Within HISS, AuPd2V [Cmcm] (remark: not the ground state; doubtful) is found to have a ΔE relative to P4/mmm of -374.0 meV per atom.